We ran RPBE + harmonic transition-state theory on rescaled r²SCAN geometries and vibrations on O migration by the interstitial mechanism in VC (space group Fm-3m) (at rest O takes a site of C and pushes that atom out, under 1 bar of O2, as if the solution stayed dilute and no compound formed) (remark: not checked against measurements; run without spin, though r2SCAN would give the crystal moments; a lower path may have been missed) and found that its base-10 logarithm of the permeability in atoms per meter per second at 100 °C is -37.1, its base-10 logarithm of the permeability in atoms per meter per second at 400 °C is -12.3 and its base-10 logarithm of the permeability in atoms per meter per second at 800 °C is -0.8. When interstitial Co (Co$_{i}$) in Ge-I (300 K, defect conc. 1E20/cm3, q = +1, 2 unpaired e⁻, relaxation-time approx., excl. free-carrier scattering) is calculated with HSE06 (partly with r²SCAN force constants) + T-matrix and Boltzmann transport (remark: the same calculation in r2SCAN missed its lab check on dopants that give free carriers; leaves out scattering by the defect's spin or reorientation), the upper cutoff frequency for 50% of the cumulative phonon thermal conductivity is 1.3 THz and the Λ$_{ph}$ at 50% cumulative κ$_{ph}$ is 620 nm. We ran HSE06 hybrid DFT on hydrogen interstitial (H_i) in a-In-Al-Zn-O with In:Al:Zn = 3:1:2 (model 5 (154 atoms/cell), Fermi level at E$_C$, reservoir ½H$_2$) (remark: a learned potential made the glass; the activation energy is too high, to judge by measurements on In-Ga-Zn oxides) and found that its formation plus migration energy for long-range diffusion, from the lowest-energy site, charge state +1 is 0.27 eV. When one N$_2$ molecule on suspended graphene containing a single-ring six-atom hole (saddle-point configuration for penetration) is calculated with rev-vdW-DF2 on r²SCAN+rVV10 geometries (remark: a lower path may be missing; the gas bonds to the opening on its way, and may stay there; the molecule can also react with the sheet), the largest antiparallel local magnetic moment (magnitude, within the PAW sphere) is 0.53 μB and the largest local magnetic moment (magnitude, within the PAW sphere) is 0.53 μB.